Calculated properties

Crystal  Space group  System  Method  Atomic volume [Å³/atom]
intermetallic TiTaRu2  Fm-3m  P = 12 GPa  DFT-r2SCAN  14.5